DFT results

FeRhGe (space group P-62m); GGA-PBEsol; net spin moment: 1.0 Bohr magnetons per atom
wurtzite nickel(II) oxide, lattice parameters set to ZnO values; revPBE; net spin moment: 1.0 Bohr magnetons per atom
PbCaRu2O6 (space group I-42m); r²SCAN; net spin moment: 0.4 Bohr magnetons per atom
Fe5NiO8 (space group R-3m); GGA-PBEsol (remark: not the ground state; doubtful); net spin moment: 1.4 Bohr magnetons per atom
PbNi3Hf4O12 (space group Pm); r²SCAN; net spin moment: 0.1 Bohr magnetons per atom
Ru4CoNiAl6 (space group Cmmm), +2% biaxial strain in the (001) plane; DFT-LDA; net spin moment: 0.0 Bohr magnetons per atom
Cu3Mn (space group Pmmm), (001) biaxial strain, ε = +1.5%; GGA-PBEsol; net spin moment: 0.0 Bohr magnetons per atom
FePtNi (space group P3m1), (0001) biaxial strain, ε = -1.5%; r²SCAN; net spin moment: 1.3 Bohr magnetons per atom
IrCoCuAl (space group F-43m); GGA-PBEsol; net spin moment: 0.3 Bohr magnetons per atom
RuPdGe (space group P4/nmm); AM05; net spin moment: 0.1 Bohr magnetons per atom
CrN (chromium nitride) (space group I4/mmm), 10 GPa; HSE; net spin moment: 0.0 Bohr magnetons per atom
VSnS2Se2, sheet; GGA-PBE; net spin moment: 0.1 Bohr magnetons per atom
Na2MnV3O8 (space group R3); LAK (remark: not the ground state); net spin moment: 0.6 Bohr magnetons per atom
FePtPd (space group P3m1), lattice parameters set to FePtNi values; GGA-PBE; net spin moment: 1.2 Bohr magnetons per atom
VTi2ZrN4 (space group P2/m), (010)-plane biaxial strain: +2%, cell clamped out of plane; GGA-PBEsol; net spin moment: 0.1 Bohr magnetons per atom
HfNbTi2O8 (space group Cmm2), +1.5% shear strain between [100] and [001]; r2SCAN+D3(BJ)-ATM; net spin moment: 0.1 Bohr magnetons per atom